Computed values

Within TASK, H interstitial (H_i) near the interface, o-Hf0.5Zr0.5O2(100) on a-Al2O3 (z = 0.1 Å into a-Al2O3 (z = 0 at interface 1), nearest bonded atoms 1 O at q = +1 and 2 Al at q = -1) (remark: one site in one model; its depth differs with its charge; the same calculation in HSE06 missed its lab check) is found to have an ε(+1/-1) − E_VBM (orthorhombic Hf0.5Zr0.5O2) of 3.42 eV.

Within TASK, (V_O + N) near the interface of amorphous SiO2 with overlying orthorhombic Hf0.5Zr0.5O2(100) (in orthorhombic Hf0.5Zr0.5O2, 0.7 Å from interface 1) (remark: one site in one model; the defect moves or rebonds away from this site; includes a wider rearrangement of the stack; its depth differs with its charge; the same calculation in HSE06 missed its lab check) is found to have an ε(+5/+4) − E_VBM (orthorhombic Hf0.5Zr0.5O2) of 1.61 eV.